1. wurtzite AlN in P63mc, Y on Al's site next to a vacancy of N, charge +2, spin 1/2, about Cs symmetry: r2SCAN on HSE06 geometries net spin on all the Al atoms 0.54 electrons, net spin on all the N atoms 0.26 electrons, net spin on all the Y atoms 0.20 electrons